Computed values

Compound; Space group; System; Theory; Mean electron mass [m_e]
orthorhombic ordered InSe0.75S0.25; Pmn2_1; -; PBE+D3(BJ); 0.09
monoclinic InGaAl5PAs6; Cm; -; optB88-vdW; 0.09
cubic Na2SbNbO6; Fm-3m; -; DFT (PBE); 0.35
P-gold(I) bromide; -; 2D slab, 2L; vdW-DF-cx; 0.75
monoclinic Se2S; C2; -; PBE+D3(BJ); 0.19
rhombohedral ordered YAl0.5Ga0.5O3; R-3; -; DFT (PBEsol); 0.53
antifluorite rubidium sulfide; Fm-3m; -; DFT (r2SCAN); 0.36
monoclinic HfSnGeSiO8; C2; -; DFT (PBEsol); 0.74